* tetragonal LiBaAgS₂ (#119): HSE calculated band gap 2.27 eV